We ran DFT-r2SCAN on vacancy-mediated Ge diffusion in Al3 Ru2 in I4/mmm, No. 139 (Al-site species + V_Al pair, chemical-potential range cut off by elemental precipitation or spontaneous vacancies, stability against other compounds not imposed) (remark: this method missed its lab check; an upper bound; diffusion in real samples may be far faster) and found that its activation energy of diffusion with equilibrium vacancies (Ru-rich) is 2.85 eV and its activation energy of diffusion with equilibrium vacancies (Al-rich) is 4.12 eV.

When a pair made of Zr incorporated on the Ga sublattice and an interstitial H atom (Zr_{Ga}–H_{i}) in β-gallium(III) oxide in C2/m, No. 12 (charge 0, at a 6-fold site of Ga, Cs symmetry, local vibrational mode: the 3rd highest of 3) is calculated with DFT-r2SCAN, the share of the mode's kinetic energy (on the defect's H) is 0.95.

When Be on In's site next to a vacancy of P in zinc-blende InP in F-43m (charge +2, atom: Be with 3 P at 2.14 Å, part of the defect) is calculated with r2SCAN ΔSCF (remark: such values missed their lab check, which had only other elements; one k-point can split like atoms by about 0.3 eV), the core-level Be 1s binding-energy shift (relative to Be on In's site at charge -1) is 0.99 eV.

When a pair made of As incorporated on the N sublattice and an interstitial H atom (As_{N}–H_{i}) in alpha-gallium(III) nitride (charge 0, spin 1/2, about Cs symmetry, nucleus: Ga with 1 H at 1.82 Å and 3 N at 1.96 to 1.97 Å, with the most spin) is calculated with DD-PBE0 on HSE06 geometries (remark: this charge is never the stable one; the isotropic part lacks core polarization), the isotropic ⁶⁹Ga hyperfine coupling a is 2309 MHz and the axial ⁶⁹Ga hyperfine coupling b (A∥ = a + 2b) is 96.9 MHz.

When a Si atom (in SiH2; bonded to 2 H, and to 2 O of the surface) of reacted SiH2I2 (split into SiH2 (on O) and 2 × I (on Zn)) on hydroxylated w-ZnO(0001) with a bridging OH coverage of 5.6 nm⁻² (surface coverage 0.92 nm⁻²) is calculated with HSE06 ΔSCF on r2SCAN+rVV10 geometries (remark: not checked against measurements; the slab has an unscreened polarization field; other products may be lower), the core-level Si 2p3/2 binding-energy shift (relative to Si bonded to 2 H and 2 I in gaseous SiH2I2) is -3.38 eV.

When N on O's site with added F near the interface of amorphous SiO2 on amorphous InGaZnO4 (1.3 Å into the amorphous InGaZnO4 from interface 1) is calculated with DFT-r2SCAN (remark: one site in one model; the glass itself may hold the carrier; includes a wider rearrangement of the stack; an unsure charge correction; its depth differs with its charge; the same calculation in HSE06 missed its lab check), the transition level above valence band of amorphous InGaZnO4 (+6/+4) is 0.01 eV, the transition level above valence band of amorphous InGaZnO4 (+4/+2) is 1.05 eV and the transition level above valence band of amorphous InGaZnO4 (+2/-1) is 1.48 eV.

When the etch step (*O)3Si(OH) + H2O(g) + H2O(g) → (*O)2Si(OH)2 + *OH + H2O(g) (H2O breaking the Si-O back bond, with a second H2O as the proton's relay) on amorphous SiO2 with 1.4 free OH per nm² (at the Si that starts bonded to O at 1.62, O at 1.63, O at 1.65 and O at 1.66 Å, whose 1.66 Å bond breaks, 1.45 nm² cell) is calculated with r2SCAN+rVV10 (remark: one patch of a glass that a learned potential made; one site of one small amorphous model; the surface is metastable, as it has a lower form), the length of the new Si-O bond in the product is 1.64 Å and the length of the new O-H bond in the product is 0.97 Å.

When an ordered monolayer of the silanetriol C12H28O3Si (O-H* + R-Si(OH)3 → O-Si(OH)2R* + H2O, R = dodecyl) on hydroxylated monoclinic HfO2(-111), with 2.3 terminal OH and 2.3 bridging OH per nm² is calculated with r2SCAN+rVV10 on rev-vdW-DF2 geometries (remark: not checked against measurements; the silanes aren't cross-linked; a small difference, which magnifies errors; at one density or more, protons moved, so the layer isn't quite the equation's product; at one density or more, includes a rearrangement of the surface), the reaction energy per added molecule (on going from 2.29 to 4.58 per nm², negative if favourable) is -1.4 eV.

When P on Ge's site next to interstitial O in zinc-blende SiGe in F-43m (an ordered alloy, charge +1, Cs symmetry, local vibrational mode: the 3rd highest of 7, mainly a stretch of Si-P) is calculated with DFT-r2SCAN, the harmonic wavenumber is 461 cm-1, the harmonic wavenumber (64-site cell, one k-point) is 457 cm-1 and the harmonic wavenumber (³⁰Si in place of ²⁸Si at a Si 2.29 Å from the defect's P) is 456 cm-1.

When an O vacancy near the interface of amorphous HfO2 on amorphous Al2O3 (5.0 Å into the amorphous Al2O3 from interface 1, total charge +2, reaction: H in the O vacancy + H on a nearby anion → the vacancy + H2) is calculated with HSE06 + transition-state theory with a kT/h prefactor (remark: one path at one site in one model; the vacancy has moved by the end; not checked against measurements), the log10 of the zero-point-corrected reverse rate per second (at 125 °C) is 9.9 and the log10 of the zero-point-corrected reverse rate per second (at 400 °C) is 11.4.

We ran DFT-r2SCAN on intragranular diffusion of Re in bulk Rh (remark: this method missed its lab check) and found that its energy of the substitutional Re above the most stable state of Re there is 0.00 eV.

When a loss peak (mostly the O-H stretch of OH bonded to two Al; the higher in wavenumber of 2 such) in the infrared difference spectrum (after less before, reacting groups only, field normal to the surface, 20 cm-1 line width) of the step O-H* + SiPh(OMe)3 → O-SiPh(OMe)2* + MeOH on hydroxylated α-Al2O3(0001) (15.3 bridging OH/nm²) (1.4 nm² supercell) is calculated with r2SCAN+rVV10 (remark: not checked against measurements; the product may have lower forms), the infrared intensity lost (per cell, as that of one line of the same height) is 37 km/mol.

When an O atom (bonded to 3 Ga; 2.65 Å from the defect) at interstitial H (charge +1; as a hydroxyl; nearest metals Ga at 2.4 Å, Ga at 2.5 Å, In at 2.5 Å, Ga at 2.7 Å and Ga at 3.3 Å) in amorphous In-Ga oxide (In:Ga = 1:5) is calculated with DFT-r2SCAN (remark: not checked against measurements; a learned potential made the glass; without the cell's charged background, about 0.2 eV higher per unit of positive charge; with the core hole its sign may differ), the initial-state O 1s binding-energy shift (relative to its element's mean in the defect-free film) is 0.83 eV and the initial-state O 1s binding-energy shift (relative to the same atom without the defect) is 0.21 eV.

When the aqueous conversion of [Fe(NH3)6]²⁺ (octahedral, quintet) to [Fe(NH3)6]²⁺ (octahedral, singlet) is calculated with ωB97M-V/SMD//B3LYP-D4 with 12 explicit outer waters and a learned potential's vibrations (remark: not checked against measurements; unsure by about 10 kJ/mol), the standard Gibbs energy change at 25 °C is 49.0 kJ/mol.

We ran HSE06-D3(BJ)//r2SCAN+rVV10 on the reaction GaCl3(g) → GaCl2* + Cl* (dissociative adsorption; GaCl2 goes to the In adatom and Cl to the N rest atom) at an adatom and the nearest rest atom (bare In and bare N) on clean InN(000-1) surface with indium adatoms in a (2×2) arrangement (surface cell area 1.30 nm²) (remark: not checked against measurements) and found that its adsorption energy before reaction (negative if bound) is -4.70 eV and its reaction energy (from the separated reactants to the product) is -1.42 eV.

We ran PBEsol on r2SCAN geometries on vacancy-mediated Be diffusion in tantalum metal in Im-3m, No. 229 (substitutional on the Ta site, paired with V_Ta) (remark: not checked against measurements) and found that its migration barrier (in all three dimensions) is 0.92 eV, its top of the highest hop in which the guest moves (above the lowest guest-vacancy pair) is 0.83 eV and its solute-vacancy binding energy (positive if they attract) is 0.48 eV.

When F loss from Al(CH3)3F* to give Al(CH3)3* and F* on the Al-terminated (110) facet of Al3Ta already carrying 8.6 C adatoms per nm² (1.4 nm² surface supercell) is calculated with harmonic transition-state theory on rev-vdW-DF2 (remark: this method missed its lab check on clean surfaces' barriers; the surface itself rearranges; the layer rearranges into a lower form than its reference; the layer has a lower arrangement that the search missed; counts from the reactant's rearranged layer; may include a further rebuilding of the surface; further bonds break past the saddle), the log10 of the forward rate constant in s⁻¹ (200 °C) is 4.3, the log10 of the forward rate constant in s⁻¹ (300 °C) is 6.1 and the log10 of the forward rate constant in s⁻¹ (400 °C) is 7.3.

We ran DFT-PBEsol on monoclinic (P21/c) Hf0.5Zr0.5O2 with Sc on 9.38% of the cation sites and V on 9.38% of the cation sites (stress-free, one quasi-random Hf13Zr13Sc3V3O64 cell) (remark: not checked against measurements) and found that its mean optical permittivity is 5.50.

When the reaction Ti(N(CH3)2)3(Cp)* → Ti(cyclo[CCHCHCHCH])(N(CH3)2)3* + H* on Si-terminated C54-TiSi2(111) precovered with 3.3 N(CH3)2 per nm² (1.82 nm² surface supercell) is calculated with rev-vdW-DF2 (remark: this method missed its lab check on clean surfaces' barriers; the barrier may be far too high, as the top wasn't joined to the reactant; no saddle, as the path falls straight to the products), the energy of the proposed path's top above the adsorbed reactant is 1.92 eV and the energy of the proposed path's top relative to the gas-phase reactant is 1.23 eV.

When Rh on Hf's site in HfZrO4 in P-1 (an ordered alloy, in the growth that favours it most, with chemical potentials relative to the elements of -0.32 eV for Rh and -8.85 eV for Hf) is calculated with r2SCAN with HSE06 band edges (remark: not checked against measurements), the formation energy with Fermi level at valence band top (charge +2) is -0.13 eV, the formation energy with Fermi level at valence band top (charge +1) is 0.49 eV, the formation energy with Fermi level at valence band top (charge 0) is 1.72 eV, the formation energy with Fermi level at valence band top (charge -1) is 3.69 eV, the formation energy with Fermi level at valence band top (charge -2) is 7.80 eV and the formation energy with Fermi level at valence band top (charge -3) is 11.79 eV.

We ran PBE0-D3(BJ)/SMD//B3LYP-D4 with 12 explicit outer waters on the loss of H⁺ and H2O from [Sn(C3H3O4)(H2O)3]⁺ to give [Sn(C3H2O4)(H2O)2] in water (ligand, in any protonation state: malonate) (remark: the same calculation in ωB97M-V/SMD missed its lab check; the method's mean absolute error on like measurements is 2.2 log units) and found that its pKa at 25 °C is 1.9.

We ran LAK on r2SCAN geometries on a Zn atom (bonded to 4 O; 3.52 Å from the defect) at an O vacancy with one H 4.6 Å away (charge +1; as H on metal; the missing O was bonded to 1 In and 3 Zn; the metals nearest to the vacant site are Zn at 1.9 Å, Zn at 2.3 Å, In at 2.6 Å, Zn at 2.9 Å and Ga at 3.2 Å) in melt-quenched amorphous InGaZnO4 (quench rate 270 K/ps) (remark: such values missed their lab check; a learned potential made the glass; includes a lasting rearrangement of the glass) and found that its quadrupole coupling C_Q of ⁶⁷Zn is -9.1 MHz.

We ran DFT-HSE06 on a Si vacancy with added H near the interface of SiO2 on Si0.75Ge0.25(001) strained to Si (0.9 Å into the Si0.75Ge0.25 from interface 1) (remark: one site in one model; the defect moves or rebonds away from this site; includes a wider rearrangement of the stack; the passivant doesn't stay bonded at the defect; not checked against measurements) and found that its binding energy (positive if bound) relative to interstitial H 8.3 Å into the Si0.75Ge0.25 (Fermi level at the VBM of Si0.75Ge0.25) is 1.81 eV, its binding energy (positive if bound) relative to interstitial H 8.3 Å into the Si0.75Ge0.25 (Fermi level at mid-gap of Si0.75Ge0.25) is 2.27 eV and its binding energy (positive if bound) relative to interstitial H 8.3 Å into the Si0.75Ge0.25 (Fermi level at the CBM of Si0.75Ge0.25) is 1.81 eV.

When the removal of one surface atom as SiF3(g) on Si(111) bearing one F per top Si atom, following adsorption of 6.9 F per nm² (surface unit cell of 1.15 nm²) is calculated with HSE06//r2SCAN+rVV10 (remark: not checked against measurements; a rebuilt layer, which a real surface needn't reach; an upper bound), the removal energy (at the easiest site found, with any ligands taken from the surface) is 2.18 eV.